DFT results

PET-OMat-S (machine-learned potential) predicts that RuNiSi2 (#4) has a formation energy of -0.6 eV atom⁻¹. DFT (PBEsol) gives the (010) face of PdPtTe2 (#11) (thickness t = 8.0 Å) a surface formation energy of 0.7 J m-2.